{"formula": "CaRh2Si2", "sg": "I4/mmm", "xc": "r2SCAN+rVV10", "formation energy per atom [eV/atom]": -1.04}
{"formula": "Sr2GaSbO6", "sg": "I4/m", "xc": "HSE06", "calculated minimum vertical gap between the valence and conduction bands [eV]": 3.31, "theoretical density [g/cm^3]": 6.32, "energy relative to the most stable decomposition products [meV per atom]": 13, "measured": "density = 6.22 g/cm³ (tetragonal)"}
{"formula": "HgTaVO6", "sg": "Cm, monoclinic", "xc": "r2SCAN+D4", "lowest optic-mode frequency ω_opt,min [cm^-1]": 29, "highest phonon frequency at Γ with the non-analytical term correction [cm^-1]": 973, "total width Δω of the hyperbolic spectral ranges [cm^-1]": 663, "ω_min of the polar optical modes [cm^-1]": 29}
{"formula": "Ta4PTe4", "sg": "P4/mcc, tetragonal", "xc": "r2SCAN+rVV10", "Ta EFG Vzz [10²¹ V/m²]": 23.25, "asymmetry parameter of the electric field gradient at the tantalum site": 0.23, "¹⁸¹Ta NQR transition frequency ν(±5/2 ↔ ±7/2) [MHz]": 379.9, "CQ(¹⁸¹Ta) [MHz]": 1782.2}
{"formula": "RbBe2(BO3)F2", "sg": "R32", "xc": "r2SCAN+rVV10", "remark": "without LO-TO splitting", "ω_max(Γ) [cm^-1]": 1306}
{"formula": "AgAu2", "sg": "I4/mmm, tetragonal", "case": "wavelength: 633, thickness: 10", "xc": "r2SCAN, from the optical spectrum", "intraband plasma frequency [eV]": 8.63}
{"formula": "monoclinic Li2TiO3", "xc": "an optimally tuned hybrid", "calculated bandgap energy [eV]": 5.42}
{"formula": "ThSbAs", "sg": "P4/nmm, tetragonal", "xc": "PBEsol", "electron-phonon resistivity at 300 K [μΩ·cm]": 14.7}
{"formula": "Au2Ga5Sb", "sg": "P-3m1, trigonal", "xc": "r2SCAN+rVV10", "formation energy per atom [eV/atom]": -0.17}
{"formula": "Sc2Cr3Si4", "sg": "Pnma, orthorhombic", "xc": "PBEsol", "theoretical density [g/cm^3]": 4.83, "DOS(EF) [per eV per atom]": 0.40}
{"formula": "La4URu2", "sg": "C2/c, monoclinic", "xc": "r2SCAN", "average volume per atom [Å³/atom]": 28.8}
{"formula": "RbTlI2", "sg": "P4/mmm, tetragonal", "xc": "r2SCAN+rVV10", "formation energy per atom [eV/atom]": -1.20}
{"formula": "ThIrSi3", "sg": "I4mm, tetragonal", "xc": "r2SCAN+rVV10", "average volume per atom [Å³/atom]": 17.6}
{"formula": "MgPd(SO4)2", "sg": "P21/c", "xc": "r2SCAN", "average volume per atom [Å³/atom]": 11.6}
{"formula": "NaCaBiSe3", "sg": "C2/m, monoclinic", "xc": "r2SCAN+rVV10", "theoretical density [g/cm^3]": 5.38, "energy relative to the most stable decomposition products [meV per atom]": 12, "atomisation energy per atom [eV/atom]": 3.67}
{"formula": "SrMg2As2", "sg": "P-3m1, trigonal", "xc": "HSE06", "remark": "without LO-TO splitting", "ω_max(Γ) [cm^-1]": 273}
{"formula": "Mo2PoSe4", "sg": "P-3m1, trigonal", "xc": "r2SCAN+rVV10", "average volume per atom [Å³/atom]": 22.8}
{"formula": "Hg3SnF6", "sg": "P-1", "xc": "r2SCAN+rVV10 with independent particles and HSE06's gap, at 589 nm", "birefringence at 589 nm (if below the direct band gap)": 1.219, "index of refraction at λ = 589 nm (if hν is below the direct bandgap)": 2.37}
{"formula": "SbSe2", "sg": "P-3m1", "xc": "PBEsol", "average volume per atom [Å³/atom]": 25.0}
{"formula": "Na2SiS3", "sg": "Cmc2_1, orthorhombic", "xc": "r2SCAN", "total magnetic moment per atom [μB/atom]": 0.00}
{"formula": "CaLu2O4", "sg": "Pnma, orthorhombic", "xc": "HSE06", "calculated minimum vertical gap between the valence and conduction bands [eV]": 5.35}
{"formula": "La2CeO4Se", "sg": "P4/mmm, tetragonal", "xc": "r2SCAN", "total magnetic moment per atom [μB/atom]": 0.00}
{"formula": "Pa2C2O", "sg": "P-3m1, trigonal", "xc": "r2SCAN", "average volume per atom [Å³/atom]": 14.8}
{"formula": "AgTaWO6", "sg": "Imm2, orthorhombic", "xc": "r2SCAN", "formation energy per atom [eV/atom]": -2.22}
{"formula": "Sr2ZnWO6", "sg": "I4/m, tetragonal", "xc": "r2SCAN", "hole effective mass in the heaviest direction [mₑ]": 1.76, "vertical energy spacing from the valence band edge to the next band below [eV]": 0.06, "minimum CB to CB+1 separation ΔE_min around the CBM [eV]": 0.41, "smallest energy separation to the next band among states near the valence band maximum [eV]": 0.00}
{"formula": "BeICl", "sg": "Cmmm, orthorhombic", "xc": "rev-vdW-DF2", "calculated bandgap energy [eV]": 4.14}
{"formula": "BaAgIn2Bi", "sg": "I4mm", "xc": "r2SCAN", "formation energy per atom [eV/atom]": -0.48}
{"formula": "K2In2SiS4", "sg": "P21", "xc": "r2SCAN", "theoretical density [g/cm^3]": 2.95, "energy relative to the most stable decomposition products [meV per atom]": 87, "atomisation energy per atom [eV/atom]": 3.50}
{"formula": "CsTlWO4", "sg": "P-1, triclinic", "xc": "r2SCAN", "average volume per atom [Å³/atom]": 20.3}
{"formula": "Ca2Au2PbBi", "sg": "P3m1, trigonal", "xc": "PBEsol", "logarithmic average phonon frequency ω_log [meV]": 7.4, "λ⟨ω²⟩ [meV²]": 34}
{"formula": "Mo2Sb3O9(BO3)", "sg": "P1, triclinic", "xc": "r2SCAN with independent particles and HSE06's gap, at 589 nm", "birefringence at 589 nm (if below the direct band gap)": 0.159, "index of refraction at λ = 589 nm (if hν is below the direct bandgap)": 2.24}
{"formula": "TcBeGa2", "sg": "I4/mmm, tetragonal", "xc": "r2SCAN", "total magnetic moment per atom [μB/atom]": 0.00}